Calculated properties

Within r2SCAN, CaNi2RhGa4 in R-3m is found to have a plasma frequency of 4.40 eV, a r.m.s. Fermi speed of 5.41 ×10⁵ m/s, an electrical resistivity times electron MFP of 14.7 ×10⁻¹⁶ Ω m², a plasma frequency along the direction where it is lowest of 2.28 eV, an ω_p,max of 5.14 eV and a resistivity–mean free path product along the best axis of 11.2 ×10⁻¹⁶ Ω m².